pristine rutile SnO2(110), etch step PF3(g) → F (on 1 Sn) + PF2 (on 1 O and 1 Sn) (PF3 breaking its P-F bond), lateral cell size: 1.29 nm² | r2SCAN+rVV10 (remark: sensitive to the slab's thickness; so low a frequency is only rough) | lower bound on the transition state's imaginary frequency 172 cm-1